{"formula": "amorphous SiO2 with 4.1 OH per nm²", "case": "band of the symmetric C-H stretch of CH3 bonded to O (3 modes per cell) at the reacting site before the step O-H* + O-Hf(OMe)3* → (O)2Hf(OMe)2* + MeOH (earlier: Hf(OMe)4 monomer binds at O-H and loses OMe as MeOH), 1.5 nm² cell", "xc": "r2SCAN+rVV10", "remark": "such values missed their lab check in r2SCAN+rVV10; one small patch, and a learned potential made the glass", "minimum harmonic wavenumber among the band's modes [cm^-1]": 2978, "highest harmonic frequency in the band [cm^-1]": 2985}
{"formula": "NH2/H-terminated Si(100)-(2×1) (one of each per dimer, all NH2 on the same side of the dimer row)", "case": "band of the symmetric C-H stretch of CH3 bonded to C (3 modes per cell) at the reacting site after the step N-H* + Hf(NEtMe)4 → N-Hf(NEtMe)3* + HNEtMe, 1.2 nm² cell", "xc": "r2SCAN+rVV10", "remark": "the product may have lower forms", "minimum harmonic wavenumber among the band's modes [cm^-1]": 2995, "highest harmonic frequency in the band [cm^-1]": 3013, "harmonic frequency (E ⊥ surface) [cm^-1]": 3012, "band position (harmonic, electric vector parallel to the surface) [cm^-1]": 3002}